{"formula": "MgZnSe2", "sg": "R-3m, no. 166", "xc": "SevenNet-l3i5 (machine-learned potential)", "lowest optical phonon at the zone centre (negative if imaginary) [cm⁻¹]": 41.62}
{"formula": "B2 CoAl", "sg": "Pm-3m, no. 221", "xc": "PBE", "density of states within about 0.2 eV of the Fermi level [states/eV per atom]": 0.453, "mean Fermi velocity [10⁵ m/s]": 3.062}